Simulation summary

aluminum nitride, N vacancy next to Sc replacing Al (V(N)–Sc(Al)), charge 0, spin 1/2, about Cs symmetry, nucleus: Al with 4 N at 1.87 to 1.90 Å, 5.35 Å from the atom with the most spin, mean of 2 alike | PBEsol on HSE06 geometries | quadrupole coupling eQVzz/h of ²⁷Al 2.00 MHz | net spin on the atom (in its Voronoi cell) 0.009 electrons
alpha-alumina (R-3c, rhombohedral), Ga replacing Al next to C replacing O (Ga(Al)–C(O)), charge -1, spin 1/2, about C1 symmetry, nucleus: Al with 5 O at 1.87 to 2.08 Å and 1 C at 1.97 Å, 1.97 Å from the atom with the most spin | r²SCAN on HSE06 geometries | quadrupole coupling eQVzz/h of ²⁷Al -9.99 MHz | net spin on the atom (in its Voronoi cell) 0.037 electrons